Compound, Space group, Method, Result
orthorhombic Bi3Ga2In2P, Pmm2, PET-MAD-S 1.6 (machine-learned potential), Voigt–Reuss–Hill shear modulus 22.18 GPa; E_VRH 56.63 GPa
rhombohedral Sn3Te8Ti, R-3m, SevenNet-0 (machine-learned potential), Voigt–Reuss–Hill shear modulus 3.25 GPa; E_VRH 8.92 GPa; elastic modulus C11 19.50 GPa; elastic modulus C12 10.47 GPa; elastic modulus C13 7.52 GPa; elastic modulus C33 15.95 GPa